DFT results

[rev-vdW-DF2] reaction Sc(CH3)Cp2* + H* → ScCp2* + CH4* on Al/Sc-terminated Al3Sc(111) (remark: the barrier may be far too high, as the path may not begin at the reactant's lowest pose): length of the breaking Sc-C bond in the transition state = 2.41 Å, C···H distance in the TS geometry (bond making) = 1.66 Å, transition-state imaginary-mode wavenumber with immobile slab atoms, sign dropped = 1107 cm-1, Q_ads^TS (Bader, net) = -0.39 e, zero-point energy contribution to the forward activation barrier = -0.02 eV